Computed values

Crystal; System; Method; Remark; Quadrupole coupling C_Q of ⁶⁷Zn [MHz]
InGaZnO4 (amorphous, low density, 5.24 g/cm³); Zn atom (bonded to 4 O at 1.90 to 2.01 Å), quenched sample no. 3, free of defects; r²SCAN with semicore states; "such values missed their lab check; a learned potential made the glass"; -14.7